Q: What does HSE06+D3(BJ)//r²SCAN+rVV10 give for a 4-atom Sn cluster on α-cristobalite SiO2(101) with 4.9 F per nm² (unreacted with the surface) (remark: the same calculation in r2SCAN+rVV10 missed its lab check; the flat form isn't level)?
A: The energy of the heaped or upright form less the flat-lying form is 0.01 eV.

Q: What does rev-vdW-DF2 give for an adsorbed tin cluster of 3 atoms on single-layer WSe2 (unreacted on the surface) (remark: the same calculation in r2SCAN+rVV10 missed its lab check)?
A: The energy of the heaped or upright form less the flat-lying form is 0.05 eV.